Calculated properties

compound, space group, system, functional, remark, surface energy per unit area [J m-2]
Y3CoAl3Sn2, "P-62m, #189", "(10-10) surface, slab thickness = 12.4 Å", r²SCAN, -, 1.1
Zr8Au, "I4/mmm, #139", "(100) surface, slab thickness = 4.8 Å", EAM (force field), -, 1.5
NbRhCoGa, "F-43m, #216", "(110) surface, slab thickness = 4.3 Å", r²SCAN, doubtful: it includes the strain energy of another functional's geometry, 2.1
Ir4CoAl5, P4/mmm, "(110) surface, 8.4 Å film", PBEsol, -, 2.3
Ca2Ni2Ga3, C2/m, "(100) surface, 13.4 Å film", r²SCAN, -, 1.1
BaN3Cl, "P21/m, #11", "(010) surface, slab thickness = 4.4 Å", HSE06, -, 0.2
Cs2TcBr6, "Fm-3m, #225", "(110) surface, slab thickness = 14.8 Å", r²SCAN+SOC, doubtful: it includes the strain energy of another functional's geometry, 0.1
TiCuSb, "I4/mmm, #139", "(001) surface, slab thickness = 13.4 Å", PBEsol, -, 0.9
FeRh2Al3, P4/mmm, "(110) surface, 4.1 Å film", PET-OMat-S (machine-learned potential), -, 1.8
Sc2IrCoGa4, "Amm2, #38", "(010) surface, slab thickness = 4.1 Å", HISS, doubtful: it includes the strain energy of another functional's geometry, 1.8
YNi4As2, "P42/mnm, #136", "(001) surface, slab thickness = 9.3 Å", LDA, doubtful: it includes the strain energy of another functional's geometry, 1.9
CaMg5Se6, "C2/m, #12", "(010) surface, slab thickness = 17.6 Å", HSE06, -, 0.8
Ga4AlN2P3, "R3m, #160", "(11-20) surface, slab thickness = 5.4 Å", optB88-vdW, doubtful: it includes the strain energy of another functional's geometry, 0.8
ScNiSn, "P-62m, #189", "(10-10) surface, slab thickness = 12.3 Å", BEEF-vdW, doubtful: it includes the strain energy of another functional's geometry, 1.4
TaNb2CrN2, "P4/nmm, #129", "(100) surface, slab thickness = 7.6 Å", PBEsol, doubtful, 2.9
Ba2Sc2Sb2P, "I4/mmm, #139", "(100) surface, slab thickness = 12.3 Å", HSEsol, doubtful: it includes the strain energy of another functional's geometry, 0.7
TlCrOsO6, "P312, #149", "(11-20) surface, slab thickness = 7.6 Å", PBEsol, -, 0.0
MgRh4Se8, "F-43m, #216", "(001) surface, slab thickness = 5.2 Å", HSE06, doubtful: it includes the strain energy of another functional's geometry, 0.5
Ir2O2F3, "C2/c, #15", "(110) surface, slab thickness = 8.7 Å", SevenNet-0 (machine-learned potential), -, 1.0
RuRh4, "I4/m, #87", "(001) surface, slab thickness = 3.8 Å", LDA, doubtful: it includes the strain energy of another functional's geometry, 3.1
Nb5Ru6Pd, "Immm, #71", "(001) surface, slab thickness = 19.1 Å", PBEsol, -, 2.7
PbTe3, "P4/nmm, #129", "(100) surface, slab thickness = 13.4 Å", r²SCAN+rVV10, doubtful: it includes the strain energy of another functional's geometry, 0.3
Pb2CdSSe2, "I4mm, #107", "(110) surface, slab thickness = 11.9 Å", r²SCAN, -, 0.2
ordered Fe2Ga0.5Al2.5, "P4/mmm, #123", "(110) surface, slab thickness = 6.2 Å", r²SCAN, doubtful: it includes the strain energy of another functional's geometry, 1.4